Computed values

Calculations on La2BiInO7 (Imma) with HSE06 yield a calculated min. direct gap of 2.16 eV, a bandgap calculated with spin–orbit coupling (SOC) of 2.19 eV and a calculated minimum direct band gap with spin-orbit coupling of 2.19 eV. Calculations on CsZn2NpCl8 (R-3) with HSE06 yield a calculated min. direct gap of 3.89 eV. Calculations on Na5P3O10·6H2O (P-1) with HSE06 yield a calculated min. direct gap of 6.45 eV and a bandgap calculated with spin–orbit coupling (SOC) of 6.45 eV. With HSE06, we obtain for CdInBr3 (Pnma) a calculated min. direct gap of 2.91 eV and a bandgap calculated with spin–orbit coupling (SOC) of 2.64 eV. Calculations on Rb2La2USe6 (C2/m) with HSE06 yield a calculated min. direct gap of 2.69 eV. Calculations on C11H9BrCl2O2 (P-1) with r2SCAN+rVV10 yield a calculated min. direct gap of 2.83 eV. With r2SCAN+U+rVV10, we obtain for C6H8FeKN3O10 (P2/c) a calculated min. direct gap of 1.07 eV. Calculations on C12H13NOS (P21) with r2SCAN+rVV10 yield a calculated min. direct gap of 2.92 eV. Calculations on ZnIr2Se4 (Fd-3m) with r2SCAN yield a calculated min. direct gap of 0.93 eV and a bandgap calculated with spin–orbit coupling (SOC) of 0.90 eV. Calculations on KYPuCl6 (P-31c) with HSE06 yield a calculated min. direct gap of 1.72 eV. Calculations on Mg4SnN4 (P-1) with r2SCAN yield a calculated min. direct gap of 1.17 eV and a bandgap calculated with spin–orbit coupling (SOC) of 1.17 eV. Calculations on Cu3V2O8 (P21/c) with HSE06 yield a calculated min. direct gap of 3.27 eV.